First-principles data

Crystal; Symmetry; Functional; Shear modulus G [GPa]; Tensile modulus [GPa]; ν; Calculated density [g cm⁻³]; K [GPa]; Universal elastic anisotropy (AU); measured
ZrScAs2; I41/amd; r²SCAN; 68.1; 169; 0.24; 5.84; 110; 0.89; -
M-fergusonite NbTbO4; -; r²SCAN; 63.3; 167; 0.32; 7.04; 149; 0.81; -
La6PdAl2; P-62m; r²SCAN; 17.6; 45.2; 0.28; 6.01; 33.9; 0.36; -
Al9ZnMg2; P4/mmm; r²SCAN; 36.9; 95.7; 0.30; 2.95; 79.0; 0.17; -
Co20V3B6; Fm-3m; r²SCAN; 116; 301; 0.29; 8.30; 240; 0.04; -
BaGa2Te4; Cccm; r2SCAN+rVV10; 15.4; 38.5; 0.25; 5.35; 25.1; 0.30; -
C26H18N4; P-1; r2SCAN+rVV10; 5.8; 15.0; 0.29; 1.39; 11.7; 2.8; -
Cu2HfSc; P4/mmm; r²SCAN; 45.0; 119; 0.32; 8.60; 110; 0.29; -
Fe2Ge; P-3m1; r²SCAN; 29.5; 82.7; 0.40; 8.29; 142; 22; -
Au3GeP7; P21/m; r²SCAN; 48.2; 124; 0.29; 7.14; 96.8; 0.88; -
MoGaBa2O6; I4/mmm; r2SCAN+U; 85.4; 218; 0.28; 6.87; 163; 0.30; -
TiSrF6; R-3m; r²SCAN; 23.8; 63.9; 0.34; 4.01; 67.6; 0.89; -
XA-type CoFe2Si; -; r²SCAN; 112; 287; 0.28; 7.65; 218; 1.2; -
BaAl2Si2O8; C2/c; r²SCAN; 38.3; 101; 0.31; 3.37; 90.1; 0.78; Young's modulus 100 GPa (celsian, ceramic), Poisson's ratio 0.32 (celsian, 298 K), density 3.37 g/cm³ (barium feldspar)
Sn5GeSe6; C2/m; r2SCAN+rVV10; 33.2; 83.0; 0.25; 6.06; 55.7; 2.2; -
Y3Te2Se; C2/m; r2SCAN+rVV10; 31.3; 81.9; 0.31; 6.12; 71.1; 3.6; -
PtYSr2O6; P21/c; r²SCAN; 61.1; 161; 0.32; 6.69; 149; 0.30; -
Ni4CaC; P6/mmm; r²SCAN; 61.4; 162; 0.32; 6.61; 147; 0.40; -
Bi2Sr2O5; Pnma; r²SCAN; 28.4; 71.6; 0.26; 6.55; 46.5; 0.58; Bi2Sr2O5 (phase not stated): density 6.628 g/cm³ (from XRD lattice parameters)
La6SbSe5; C2/m; r2SCAN+rVV10; 36.2; 93.1; 0.28; 6.40; 71.8; 2.7; -
Pd2CaAs2; I4/mmm; r²SCAN; 30.3; 82.5; 0.36; 7.07; 96.9; 0.49; -
SnRuY2C; P4/mmm; r²SCAN; 51.8; 135; 0.30; 6.88; 109; 1.7; -
Mg2Pd2Ga; Immm; r²SCAN; 31.3; 84.3; 0.35; 6.35; 87.0; 2.4; -
GaMnCuS3; Cm; r²SCAN; 28.0; 74.7; 0.33; 4.03; 75.1; 0.89; -